Formula; System; Functional; Remark; Shortest C-Ti bond length between adsorbate and surface [Å]; Shortest O-Ti bond length between adsorbate and surface [Å]; Shortest C-O bond length between adsorbate and surface [Å]; Maximum adsorption-induced C–O bond length change [Å]
CO on bare TiO2 anatase (001); molecularly adsorbed at 0.78 per nm²; r2SCAN+rVV10; "the real surface's reconstruction is left out; the surface is metastable, as it has a lower form; a bond of the surface opens"; 2.08; 2.02; 1.28; 0.142